r²SCAN+rVV10 run on Zr3Ho4O12 (space group P-1, no. 2) finished: K0 = 179 GPa
G0W0 with spin-orbit coupling run on CsSb (space group P212121) finished: computed band-gap energy = 1.42 eV [measured: band gap 0.8 eV]
hybrid DFT (HSE06) run on dirubidium tungstate (Rb2WO4) (space group C2/m, no. 12) finished: computed band-gap energy = 6.29 eV
DFT (r2SCAN) run on Ni4Si(3 1 0) slab (space group I4/m, no. 87), treated as non-magnetic finished: surface energy per unit area = 2.33 J/m^2
r²SCAN+rVV10 run on Mg3LaSb3 (space group R-3, no. 148) finished: net magnetization = 0.00 μB per atom
DFT (r2SCAN) run on Re3RbAs2 (space group C2/m, no. 12) finished: ρ_calc = 10.39 g/cc, cohesive energy per atom = 5.08 eV/atom, Fermi-level density of states = 0.32 per eV per atom
DFT (r2SCAN) run on NbSn11Ba4O16(1 0 -2) slab (space group Pm, no. 6) finished: surface energy per unit area = 0.42 J/m^2
DFT (r2SCAN) run on LaMg6Ag4 (space group P-6m2), (0001) surface finished: surface energy per unit area = 0.93 J/m^2
DFT (r2SCAN) run on Ir7Sn4B3 (space group P63/m), (12-30) surface finished: surface energy per unit area = 1.41 J/m^2
r²SCAN+U run on Sr7Cu16GaO24 (space group P1) finished: cell volume per atom = 13.0 Å^3/atom
r²SCAN, with faces that a learned potential relaxed and DFT didn't run on ZnSc2N (space group Cmcm, no. 63) finished: 5 nm particle formation energy from slabs optimized with a machine learning potential rather than DFT = -1.034 eV/atom
DFT (r2SCAN) run on Rh2CaSi2(1 0 4) slab (space group I4/mmm, no. 139) finished: surface energy per unit area = 1.46 J/m^2
r²SCAN+rVV10 run on LiAlGeS4 (space group I-4) finished: ρ_calc = 2.65 g/cc, energy above the lowest-energy combination of other phases = 12 meV/atom, cohesive energy per atom = 4.10 eV/atom
the study of doping limits (r²SCAN+rVV10, against HSE06's band edges) run on Bi3AsTe6 (space group R3m, no. 160) finished: n-type Fermi-level limit below EC = 0.12 eV, p-type doping limit relative to the valence band maximum = 0.11 eV
DFT (r2SCAN) run on Mg3SeS2 (space group Cc) finished: cell volume per atom = 23.8 Å^3/atom
hybrid DFT (HSE06) run on BeZnSi2N4 (space group Pc, no. 7) finished: computed band-gap energy = 6.08 eV